Calculated properties

According to SOGGA11, InGaAl2NP3 (space group Cm) (remark: doubtful: it includes the strain energy of another functional's geometry) has a ΔE$_f$ of -0.33 eV per atom.
According to r2SCAN+rVV10, Ga2PAs (space group R-3m) (remark: doubtful: it includes the strain energy of another functional's geometry) has a ΔE$_f$ of -0.30 eV per atom.
According to rVV10, a sheet of TiSnPtSe6 (space group P312) (1 layer) has a ΔE$_f$ of -0.41 eV per atom.
According to PET-MAD-S 1.6 (machine-learned potential), Pb$_2$HgSr$_4$ (space group R$\bar{3}$m) has a ΔE$_f$ of -0.71 eV per atom.